{"compound": "rhombohedral W₆Ni₇", "space_group": "R3̄m", "system": "(101̄1) surface, 12.1 Å slab", "method": "DFT-r2SCAN", "mean nearest-neighbour distance [Å]": 2.448, "height difference between the highest and lowest nuclei in the film [Å]": 11.49, "shortest nearest-neighbor distance [Å]": 2.307}